DFT results

Compound; Symmetry; Method; Hyperbolic window width [eV]; Average interband ε₂ between 800 and 2500 nm
Sc3Zr3PdTe2; P-62m; r²SCAN; 0.00; 35
Mg4AuGa; P4/mmm; r²SCAN; 0.00; 41
Mg8Pd2Zn; Cm; r²SCAN; 0.00; 43
Mg8In2Bi; C2/m; r²SCAN; 0.00; 65
LaGaSi; Pmma; r²SCAN; 0.00; 35
Y2RuIr3Ga4; P-4m2; r²SCAN; 0.00; 38
Sc3Cu2Ga; P4/mmm; r²SCAN; 0.00; 23
Y4Ni3Pt; Pmm2; r²SCAN; 0.00; 31
YNi2Sn; P63/mmc; r²SCAN; 0.00; 28
SrLaIn2; P4/mmm; r²SCAN; 0.00; 22
SrNiPdAs2; I4/mmm; r²SCAN; 0.00; 29
Ni7ZnAs2; I4/mmm; r²SCAN; 0.00; 44
Sc3Se4; R-3m; r2SCAN+rVV10; 0.34; 6.3
V2Mo8Al; C2/m; r²SCAN; 0.00; 72
3R-LiTiS2; -; r²SCAN; 0.42; 6.5